Calculated properties

* junction with 6 atomic layers of NaCl-type TiN(001) sandwiched between bcc Mo(110) electrodes, listed from the bottom up, matched at 7:5:7 surface cells, strained by up to 2.6%, each crystal's close-packed rows turned from the last one's by 9° then 9°: PBEsol + Landauer transport (remark: the same calculation in r2SCAN missed its lab check on sharp joins of pure metals; an idealized interface) area-specific resistance 1.45 fΩ m², electron reflection coefficient R (mean) 64.4 %, areal Landauer conductance 0.4445 ×10¹⁵ S/m²
* Rh adatom on fcc Rh(110), in a larger cell of 160 sites, ideal cut: RPBE (remark: the same calculation in r2SCAN missed its lab check) activation energy for migration along [$\bar{1}$10] 0.50 eV, migration energy barrier transverse to [$\bar{1}$10] 0.78 eV
* IrClBr⁻ + Cl dissociation channel of isolated IrCl2Br⁻: ωB97M-V//ωB97X-D3(BJ) (remark: not checked against measurements; a ground state's spin is unsure) D(0 K) 2.84 eV
* iPrNH2 adsorbed on hydroxylated α-Al2O3(0001), with 15.3 bridging OH per nm², coverage 0.73 per nm², intact: ωB97M-V//r2SCAN+rVV10 (remark: not checked against measurements) adsorption energy (negative if bound) -0.65 eV
* Pt in place of one Ni atom in the top plane of the Ni-terminated δ-Ni2Si(100) surface, axes b < a < c: rev-vdW-DF2 (remark: this method missed its lab check on pure metals; run without spin, though it may be magnetic) segregation energy ΔE$_{seg}$ referenced to a like site 4.4 Å beneath the surface (negative values favour this site) -0.30 eV
* the gas-phase reaction SiCl3(CH2CH2CH3) + Si(NH2)(OSiH3)3 → SiCl2(NH2)(CH2CH2CH3) + SiCl(OSiH3)3, second reactant: a molecular model of an amino group on oxide; surface modeled: silicon oxynitride: PW6B95-D3(BJ)//ωB97X-D3(BJ) (remark: not checked against measurements) enthalpy of the singlet transition state for step 2 of 2 relative to the separated reactants at 298 K 35.7 kJ mol⁻¹
* O vacancy with added H and F near the a-SiO$_{2}$/a-InGaZnO$_{4}$ interface (model 2), 0.5 Å into the amorphous InGaZnO4 from interface 2: r2SCAN (remark: one site in one model; this method missed its lab check) O-H bond distance, charge state +2 0.974 Å, harmonic O–H stretching wavenumber in charge state +2 3608 cm-1, anharmonic O-H stretch LVM frequency, charge state +2 3410 cm-1, harmonic O-D stretch wavenumber at charge state +2 2627 cm-1, anharmonic O-D stretch wavenumber at charge state +2 2521 cm-1
* β-Si$_{3}$N$_{4}$(0001) with F and NH coverages of 6.0 and 6.0 nm⁻², etch step (*N)2(*NH)SiF + CHF3(g) → (*N)2SiF2···*NH(CHF2) (CHF3 adding across the Si-N back bond (to *NH)), 1.50 nm² cell: r2SCAN+rVV10 zero-point contribution to the activation barrier measured from the adsorbed reactant -0.02 eV, vibrational zero-point correction to the saddle-point energy relative to the infinitely separated reactants 0.01 eV, zero-point energy correction to the adsorption energy prior to reaction 0.03 eV, zero-point energy difference, product minus isolated reactants 0.09 eV
* the gas-phase dissociative ionization e⁻ + NHiPr → (CH3)2CNH⁺ + H + 2 e⁻, parent molecule: isopropylaminyl radical: PBE0-D3(BJ)//ωB97X-D3(BJ) (remark: not checked against measurements) thermochemical onset at 0 K 9.92 eV
* amorphous SiO$_{2}$ with 4.1 OH per 100 Å² of surface, tetrakis(dimethylamido)titanium adsorbed on a full inhibitor layer of bis(dimethylamino)dimethylsilane (bound by SiMe2(NMe2)2 + H* → SiC4H12N* + C2H7N; 2.1 per nm²), less one molecule per cell,, 1.45 nm² cell: transition-state theory on ωB97M-V//r2SCAN+rVV10 (remark: not checked against measurements; one patch of a glass that a learned potential made; the reference layer relaxed to a lower form; the slab has a lower form; with estimated vibrations) Arrhenius E$_{des}$ for intact molecular desorption at 250 °C 0.73 eV, log10 of the rate coefficient for molecular desorption in s⁻¹ at 150 °C 10.1, log10 of the rate coefficient for molecular desorption in s⁻¹ at 250 °C 11.8, log10 of the rate coefficient for molecular desorption in s⁻¹ at 350 °C 12.9
* the gas-phase dissociation MgCl(OtBu) → MgCl + OtBu: B2GP-PLYP-D3(BJ)//ωB97X-D3(BJ) (remark: not checked against measurements) BDE at 0 K 4.16 eV
* L12 Cu3Au (space group Pm-3m): PBEsol (remark: not checked against measurements) total Fermi surface area, summed over both spins 32.2 Å⁻², v$_{F}$ (Fermi-surface average) 10.2 ×10⁵ m/s, density of states at the Fermi level 0.279 states/(eV atom)
* gas-phase dissociation Zn(OAc)⁻ (rearranged) → Zn + OAc⁻: ωB97M-V//ωB97X-D3(BJ) (remark: not checked against measurements) D(0 K) 0.66 eV
* Ga at an Ti site in a-Ti$_{42}$C$_{17}$N$_{41}$, mean over sites: r2SCAN (remark: not checked against measurements; a learned potential made the glass) E$_{sub}$ with μ_Ga and μ_Ti set to the bulk elements 3.81 eV
* clean AlAs (110) facet, reaction Ga (adatom) + Al (top layer) → Ga (top layer) + Al (adatom) (an adatom's exchange into the top layer), 1.36 nm² cell: transition-state theory on r2SCAN+rVV10 (remark: not checked against measurements) log10[k(400 °C)/s⁻¹] 1.8, log10[k(550 °C)/s⁻¹] 3.8, log10[k(700 °C)/s⁻¹] 5.2
* polar orthorhombic (Pca21) Hf0.25Zr0.75O2 with Ce on 6.25% of the cation sites, stress-free, one quasi-random Zr23Hf7Ce2O64 cell: PBEsol tr(ε^S)/3 (static, relative) 26.7, low-frequency dielectric constant along [100], the long axis, at constant strain 23.1, static dielectric constant along b at fixed strain 28.9, static dielectric constant along the polar c axis at fixed strain 28.1